First-principles data

Crystal & Case & Functional & Remark & Result \\
\hline
SiCl3F adsorbed on Co/Si-terminated CoSi2(110) & - & RPBE//rev-vdW-DF2 & the same calculation in rev-vdW-DF2 missed its lab check & adsorption energy E_ads (negative = bound) 0.23 eV; formation energy referenced to gas-phase HF, SiH4, HCl and H2 -2.98 eV \\
O3 on GaN(0001) covered by F at three-quarters of a monolayer, counted per top Ga atom & coverage 0.95 per nm², intact & RPBE-D3//r2SCAN+rVV10 & not checked against measurements; the gap nearly closes, so it's sensitive to the cell and method; the slab has an unscreened polarization field; a bond of the surface opens & adsorption energy (negative if bound) -0.37 eV \\
CoCp(CO)2 adsorbed on Si0.5Ge0.5(100), with OH on each dimer's Si and H on its Ge, on alternate sides of the row & coverage 0.82 per nm², intact & r2SCAN+rVV10 & not checked against measurements; one random arrangement of the alloy & adsorption energy (negative if bound) -0.70 eV \\
atomic I adsorbed on Si-terminated C54-TiSi2(111) precovered with 6.6 I per nm² & 1.36 nm² cell & RPBE//rev-vdW-DF2 & the same calculation in rev-vdW-DF2 missed its lab check on clean surfaces; the surface itself rearranges & adsorption energy E_ads (negative = bound) -0.77 eV; weakening of adsorption relative to the clean surface (positive if weaker) 1.20 eV \\
CH3N(CH3)CH2C(CH3)O adsorbed on Al-terminated Ni2Al3(10-11) & - & r2SCAN+rVV10//rev-vdW-DF2 & the same calculation in rev-vdW-DF2 missed its lab check & adsorption energy E_ads (negative = bound) -3.34 eV; formation energy referenced to gas-phase CH4, H2O, NH3 and H2 2.76 eV \\
Ti(OiPr)4 adsorbed on bare GaAs(110) & coverage 0.55 per nm², intact & rev-vdW-DF2//r2SCAN+rVV10 & the same calculation in r2SCAN+rVV10 missed its lab check & adsorption energy (negative if bound) -1.44 eV \\
HCHO adsorbed on an Ir(111) slab already carrying 2.5 Me-amd per nm² & 1.61 nm² cell, Me-amd: N,N'-dimethylacetamidinate & rev-vdW-DF2 & this method missed its lab check on clean surfaces & adsorption energy E_ads (negative = bound) -1.11 eV \\
C6H5NH2 adsorbed on bare Re(0001) & coverage 0.95 per nm², intact & r2SCAN+rVV10 & this method missed its lab check & adsorption energy (negative if bound) -3.06 eV \\
CH3CH2I/Mo(110) with 2.3 EtCp nm⁻² preadsorbed & 1.75 nm² cell & optB88-vdW//rev-vdW-DF2 & the same calculation in rev-vdW-DF2 missed its lab check on clean surfaces & adsorption energy E_ads (negative = bound) -0.85 eV \\
Ti(N(CH3)2)2Cl2 adsorbed on Al-terminated γ-TiAl(110) precovered with 3.7 N(CH3)2 per nm² & 1.37 nm² cell & RPBE//rev-vdW-DF2 & the same calculation in rev-vdW-DF2 missed its lab check on clean surfaces & adsorption energy E_ads (negative = bound) 0.56 eV \\
aniline adsorbed on fluorinated bixbyite In2O3(111), with 10.1 F per nm² & coverage 0.56 per nm², intact & RPBE-D3//r2SCAN+rVV10 & not checked against measurements; one of several forms of this termination; a bond of the surface opens & adsorption energy (negative if bound) -1.48 eV \\
N2 adsorbed on Ru(0001) precovered with 2.5 acac per nm² & 1.59 nm² cell, acac: acetylacetonate & RPBE//rev-vdW-DF2 & the same calculation in rev-vdW-DF2 missed its lab check on clean surfaces & adsorption energy E_ads (negative = bound) -0.01 eV \\
CH3NCH2 adsorbed on Al-terminated Al3Ti(110) precovered with 8.6 C per nm² & 1.4 nm² cell & optB88-vdW//rev-vdW-DF2 & the same calculation in rev-vdW-DF2 missed its lab check on clean surfaces; the surface itself rearranges; the layer rearranges into a lower form than its reference; the layer has a lower arrangement that the search missed; may include a further rebuilding of the surface & adsorption energy E_ads (negative = bound) -2.79 eV \\
(CH3)2NNH2/Rh(111) (methylcyclopentadienyl precoverage 1.9 nm⁻²) & 1.57 nm² cell & r2SCAN+rVV10//rev-vdW-DF2 & the same calculation in rev-vdW-DF2 missed its lab check on clean surfaces; the slab's lower magnetic state isn't used & adsorption energy E_ads (negative = bound) -1.46 eV \\
NF3 adsorbed on bare wurtzite-phase ZnO(10-10) & coverage 0.75 per nm², intact & ωB97M-V//r2SCAN+rVV10 & not checked against measurements; at best metastable, as a reacted form is lower in r2SCAN+rVV10 & adsorption energy (negative if bound) -0.38 eV \\
N2H4 on unpassivated In0.5Ga0.5As(110) & coverage 0.69 per nm², intact & HSE06-D3//r2SCAN+rVV10 & the same calculation in r2SCAN+rVV10 missed its lab check; the alloy is an ordered stand-in & adsorption energy (negative if bound) -1.42 eV \\
HNEtMe adsorbed on Si(111), with one H on each top Si atom & coverage 0.87 per nm², intact & rev-vdW-DF2//r2SCAN+rVV10 & not checked against measurements & adsorption energy (negative if bound) -0.28 eV \\
AlI3 on Al/Co-terminated CoAl(110) with 6.6 preadsorbed CO per nm² & 0.91 nm² cell & optB88-vdW//rev-vdW-DF2 & the same calculation in rev-vdW-DF2 missed its lab check on clean surfaces & adsorption energy E_ads (negative = bound) -1.51 eV \\
acetylacetone (enol) adsorbed on Ge(110), with one H on each top Ge atom & coverage 0.74 per nm², intact & RPBE-D3//r2SCAN+rVV10 & not checked against measurements & adsorption energy (negative if bound) -0.38 eV \\
Zr(NEtMe)4 adsorbed on 4H-SiC(0001), with one H on each top Si atom & coverage 0.64 per nm², intact & r2SCAN+rVV10 & not checked against measurements & adsorption energy (negative if bound) -0.61 eV \\
CH3CH(CH3)NH2 adsorbed on Al/Cu-terminated η2-CuAl(001) (axes b < c < a) & - & rev-vdW-DF2 & this method missed its lab check & adsorption energy E_ads (negative = bound) -1.42 eV; ΔEf (vs. CH4(g), NH3(g), H2(g)) 0.66 eV \\
Si2Cl6* on Mo3Si(110) (Si-terminated) with 5.2 I per nm² pre-adsorbed & 1.35 nm² cell & rev-vdW-DF2 & this method missed its lab check on clean surfaces & adsorption energy E_ads (negative = bound) -0.61 eV \\
BF3 adsorbed on hydroxylated monoclinic HfO2(001), with 7.6 bridging OH per nm² & coverage 0.95 per nm², intact & HSE06-D3//r2SCAN+rVV10 & not checked against measurements & adsorption energy (negative if bound) -1.81 eV \\
adsorbed HBr on clean anatase-TiO2(001) & coverage 0.78 per nm², intact & r2SCAN+rVV10 & not checked against measurements; the real surface's reconstruction is left out; the surface is metastable, as it has a lower form; at best metastable, as a reacted form is lower in r2SCAN+rVV10; a bond of the surface opens & adsorption energy (negative if bound) -0.52 eV \\
MoI4_ad on the Si termination of tetragonal MoSi2(112) already bearing Cl adatoms at an areal density of 8.1 nm⁻² & 1.24 nm² cell & rev-vdW-DF2 & this method missed its lab check on clean surfaces; the surface itself rearranges; it may split as it lands; the layer has a lower arrangement that the search missed; may include a further rebuilding of the surface & adsorption energy E_ads (negative = bound) -0.58 eV \\
NiCp2 adsorbed on TiN(111), with a full layer of NH in the places of the next N & coverage 1.08 per nm², intact & rev-vdW-DF2 & not checked against measurements; an idealized termination & adsorption energy (negative if bound) -0.50 eV \\
Al/Ni-terminated NiAl(110) with adsorbed Ni(CO)4 & - & RPBE//rev-vdW-DF2 & the same calculation in rev-vdW-DF2 missed its lab check & adsorption energy E_ads (negative = bound) -0.40 eV; formation energy (reference phases: Ni(s), CH4(g), H2O(g), H2(g)) 7.82 eV \\
MoO2Cl2/H2S-precovered zinc-blende ZnS(110) (one H2S per top Zn, 33% split into SH and H) & coverage 0.82 per nm², intact & ωB97M-V//r2SCAN+rVV10 & not checked against measurements & adsorption energy (negative if bound) -0.88 eV \\
trisilylamine adsorbed on fluorinated bixbyite Y2O3(111), with 3.1 bridging F per nm² & coverage 0.52 per nm², intact & r2SCAN+rVV10 & not checked against measurements & adsorption energy (negative if bound) -1.54 eV \\
Rh(CH2CHCH2)(CO)2 on Al/Rh-terminated RhAl(110) with 7.9 preadsorbed H atoms/nm² & 1.01 nm² cell & optB88-vdW//rev-vdW-DF2 & the same calculation in rev-vdW-DF2 missed its lab check on clean surfaces & adsorption energy E_ads (negative = bound) -2.23 eV; weakening of adsorption relative to the clean surface (positive if weaker) 0.66 eV \\
SiMe3Cl adsorbed on bare NiO(100) & coverage 0.73 per nm², intact & RPBE-D3//r2SCAN+rVV10 & not checked against measurements; no Hubbard U & adsorption energy (negative if bound) -0.69 eV \\
MgCp2 adsorbed on bare Ta(110) & coverage 0.81 per nm², intact & rev-vdW-DF2 & the same calculation in r2SCAN+rVV10 missed its lab check; partly dissociated, with a bond stretched by over 18%; at best metastable, as a reacted form is lower in r2SCAN+rVV10 & adsorption energy (negative if bound) -3.46 eV \\